Compound; Space group; Case; Functional; Result
α-Al2O3; R-3c; Ga on Al's site, charge +1, spin 1/2, about C1 symmetry, nucleus: Al with 6 O at 1.84 to 1.96 Å, 1.93 Å from the atom with the most spin; DFT-HSE06; "quadrupole coupling eQVzz/h of ²⁷Al 3.19 MHz; field-gradient asymmetry η 0.88; net spin on the atom (in its Voronoi cell) -0.004 electrons; net s spin on the atom (in its PAW sphere) -0.002 electrons; net p spin on the atom (in its PAW sphere) -0.003 electrons; net d spin on the atom (in its PAW sphere) -0.001 electrons"
wurtzite aluminum nitride; P63mc; nitrogen vacancy neighboring an aluminum vacancy, charge -1, spin 1/2, about Cs symmetry, nucleus: Al with 3 N at 1.84 to 1.85 Å, with the most spin, mean of 2 alike; r2SCAN on HSE06 geometries; "quadrupole coupling eQVzz/h of ²⁷Al 19.1 MHz; net spin on the atom (in its Voronoi cell) 0.250 electrons"